Computed values

diamond (C), Cl_i diffusion, path: the lowest for long-range travel, charge +1 by PBEsol (remark: the same calculation in r2SCAN missed its lab check) => lowest eigenvalue of the saddle-point elastic dipole tensor relative to the orientation-averaged ground state (positive for lattice expansion) -22.6 eV, intermediate principal component of the activation elastic dipole, saddle point minus orientation-averaged ground state (positive if it expands the crystal) -5.2 eV, ΔP_max, largest principal elastic dipole of the transition state after subtracting the orientation-averaged ground-state dipole (positive for dilatation of the crystal) 27.4 eV
diamond-cubic Ge in Fd-3m, Pd migration by the interstitial mechanism, path: the lowest for long-range travel, charge 0 by r2SCAN (remark: this method missed its lab check) => lowest eigenvalue of the saddle-point elastic dipole tensor relative to the orientation-averaged ground state (positive for lattice expansion) -2.4 eV, intermediate principal component of the activation elastic dipole, saddle point minus orientation-averaged ground state (positive if it expands the crystal) -1.2 eV, ΔP_max, largest principal elastic dipole of the transition state after subtracting the orientation-averaged ground-state dipole (positive for dilatation of the crystal) -0.4 eV